Calculated properties

## C2221 Y3TaO7(100) on F-43m SiC(110)
r2SCAN+rVV10 results
W$_{sep}$: 1.57 J m⁻²
minimum interfacial distance: 1.67 angstrom
interface dipole potential step ΔV: -2.74 eV